- BaAg₂GeS₄ [I4̄2m, #121]: DFT (r2SCAN) calculated density 4.85 g/cc; vs lab value: density 4.93 g/cm³ (tetragonal, calculated from X-ray cell)